Crystal	Case	Method	Remark	Nearest-neighbour distance from adsorbate Rh to surface Rh [Å]	Nearest surface Rh distance from adsorbate C [Å]	Nearest surface Rh distance from adsorbate H [Å]	d_max(Rh-C) within the adsorbate [Å]	d_max(C-O) within the adsorbate [Å]	Rh–H bond length in the adsorbate [Å]
RhH(CO)4(ads) on CO-precovered Rh(111) with a CO areal density of 7.9 × 10^14 cm⁻²	lateral cell area: 1.01 nm²	rev-vdW-DF2	a bond is so stretched that an adsorbate may be little more than its pieces; a ligand is bound by another atom than usual; a pose with a barely broken bond is lower; an adsorbed state may be short-lived	2.77	1.98	1.70	2.02	1.20	1.75